DFT results

| Formula | Case | Functional | Remark | Result |
|---|---|---|---|---|
| Si2H6 on clean Ti(0001) | coverage 0.84 per nm², reacted: split into Si2H2 (on Ti) and 4 × H (on Ti), 4 Si-H bonds opened | vdW-DF2 | - | shortest Si(adsorbate)-Ti(surface) bond length 2.49 Å |
| SiI adsorbed on the Si/Ti-terminated Ti5Si3(0001) surface | - | rev-vdW-DF2 | the program warned about an electronic state | shortest adsorbate-to-substrate Si–Ti bond distance 2.38 Å; minimum Si-Si bond length between adsorbate and surface 2.71 Å; shortest adsorbate-to-substrate I–Ti bond distance 2.97 Å; d(Si–I) in the adsorbate 2.52 Å |
| SiBr2N(CH3)2 bound to the Si-terminated (210) face of TiSi (unit cell with b < c < a) | - | rev-vdW-DF2 | some starts fell apart, so it may be short-lived | shortest adsorbate-to-substrate Si–Ti bond distance 2.48 Å; shortest adsorbate-to-substrate Br–Ti bond distance 2.63 Å; d(C–N) in the adsorbate 1.46 Å; d(N–Si) in the adsorbate 1.72 Å; maximum Si–Br bond distance in the adsorbate 2.65 Å |
| SiH3 on clean TiN(100) | molecularly adsorbed at 0.86 per nm² | r2SCAN+rVV10 | the program warned about an electronic state | shortest Si(adsorbate)-Ti(surface) bond length 2.64 Å; shortest H(adsorbate)-Ti(surface) bond length 2.06 Å; largest Δr(Si–H) upon adsorption 0.084 Å |